3-atom Mn cluster on the bare TiC(100) surface, most favorable stacked or standing-up configuration | r²SCAN+rVV10 | shortest Mn-Mn distance within the cluster 2.60 Å | shortest distance to a surface C atom 1.97 Å | net Bader charge on the cluster 0.80 e | net Hirshfeld spin moment on the cluster 4.2 μB | adhesion energy against the free cluster frozen in this shape (positive if bound) 5.04 eV
reaction AlH3(N(CH3)3)* → AlH3* + N(CH3)3* on Al-terminated Al3Ti(110) precovered with 15.0 F per nm², simulation cell of 1.4 nm² in the surface plane | harmonic transition-state theory on rev-vdW-DF2 (remark: this method missed its lab check on clean surfaces' barriers; the surface itself rearranges; the layer rearranges into a lower form than its reference; an adsorbed state may be short-lived; it may split as it lands; counts from the reactant's rearranged layer; may include a further rebuilding of the surface; may be too fast, as any rise to the separated fragments isn't counted) | log10 of the forward rate constant in s⁻¹ (200 °C) -2.3 | log10 of the forward rate constant in s⁻¹ (300 °C) 0.3 | log10 of the forward rate constant in s⁻¹ (400 °C) 2.1
amorphous Ga2O3, O atom (bonded to 3 Ga; 1.94 Å from the defect) at an O vacancy (charge 0; the missing O was bonded to 3 Ga; nearest metals Ga at 2.1 Å, Ga at 2.1 Å, Ga at 2.3 Å, Ga at 3.0 Å and Ga at 3.2 Å) | r2SCAN (remark: not checked against measurements; a learned potential made the glass; with the core hole its sign may differ) | initial-state O 1s binding-energy shift (relative to its element's mean in the defect-free film) 0.41 eV | initial-state O 1s binding-energy shift (relative to the same atom without the defect) 0.56 eV
reaction RuCp2* → Ru(cyclo[CCHCHCHCH])(Cp)* + H* on Al-terminated RuAl(100) precovered with 16.1 H per nm², simulation cell of 1.61 nm² in the surface plane | rev-vdW-DF2 (remark: this method missed its lab check on clean surfaces' barriers; the barrier may be too high, as the path starts above the reactants' lowest state; the barrier may be too low, as DFT didn't follow the whole path; any barrier to entering the layer is left out) | energy of the transition state relative to the gas-phase reactant -0.84 eV
niobium disilicide (space group #180), tin atom occupying a niobium lattice site | optB86b-vdW on r²SCAN geometries (remark: not checked against measurements) | solution energy (against bulk Sn and bulk Nb) 5.07 eV
cyclo[CH(SiCl3)CHCHCHCH] adsorbed on a Mo/Si-terminated tetragonal MoSi2(110) slab | r²SCAN+rVV10//rev-vdW-DF2 (remark: the same calculation in rev-vdW-DF2 missed its lab check on binding energies; some starts fell apart, so it may be short-lived) | harmonic free energy of adsorption at 10 Pa (200 °C) -0.42 eV | harmonic free energy of adsorption at 10 Pa (300 °C) -0.10 eV | harmonic free energy of adsorption at 10 Pa (400 °C) 0.21 eV
PtSSe (Se-Pt-S from the top) on GaS in the AbbA AcB stacking, site letters run upward, cations lowercase and anions uppercase, layers constrained to equal in-plane lattice constants | rev-vdW-DF2 (remark: not checked against measurements) | electrostatic potential step (vacuum above minus below) 623.9 mV
the gas-phase reaction [Mg(Me-amd)2]2 → 2 Mg(Me-amd)2, Me-amd: N,N'-dimethylacetamidinato | ωB97M-V//PBE0-D3(BJ) (remark: not checked against measurements) | Gibbs energy of reaction at 500 K and 1 bar 37 kJ/mol | Gibbs energy of reaction at 700 K and 1 bar -3 kJ/mol
zirconium(III) nitride (space group #225), under equibiaxial tensile strain in the (110) plane, relaxed along the normal | r2SCAN | strain normal to the plane (at 0.8% biaxial strain) -0.6 % | strain normal to the plane (at 2% biaxial strain) -1.4 % | strain normal to the plane (at 4% biaxial strain) -2.5 % | strain normal to the plane (at 6% biaxial strain) -3.5 % | strain normal to the plane (at 8% biaxial strain) -4.3 %
bare α-Al2O3(0001) slab, band of the antisymmetric Al-O stretch of O bonded to three Al and Mo (mixed with the Al-F stretch of F bonded to Al and Mo; the lower in wavenumber of 2 such; one mode per cell) at the reacting site after the step MoF6 → MoF5* + F*, lateral cell size 1.4 nm² | r²SCAN+rVV10 (remark: such values missed their lab check in r2SCAN+rVV10; the product may have lower forms; less sure, as it couples to atoms that were held) | harmonic wavenumber 736 cm-1
hydroxylated (0001) slab of hexagonal La2O3 bearing 10.0 OH per square nanometer of surface, reaction O-TaCl4* + H2O → O-TaCl3(OH)* + HCl (co-reactant's ligand exchange; following O-H* + TaCl5 → O-TaCl4* + HCl; the grafted Ta is bonded to two O of the surface; one surface proton has also moved), 1.20 nm² slab cell | r²SCAN+rVV10 (remark: that state lies past the path's highest saddle) | zero-point correction to the adsorption energy before reaction 0.10 eV
an O vacancy near the interface of SiO2 on the polar faces of 4H-SiC, 5.6 Å into the amorphous SiO2 from interface 2, the C face, (000-1), of 4H-SiC against SiO2, total charge 0, reaction: Si-Si + a free H atom → Si• + H-Si, or a bridge of H | r²SCAN + transition-state theory with a kT/h prefactor (remark: one path at one site in one model; not checked against measurements) | log10 of the zero-point-corrected reverse rate per second (at 125 °C) 0.0 | log10 of the zero-point-corrected reverse rate per second (at 400 °C) 5.5